First-principles data

AlBN2 (P-4m2), +1.5% biaxial strain in the (110) plane by GLLB-SC → direction-averaged hole mass m_h (harmonic mean) 0.743 m0
orthorhombic Lu1 O4 Ta1 (Cmc21, #36) by DFT (r2SCAN) → direction-averaged hole mass m_h (harmonic mean) 1.836 m0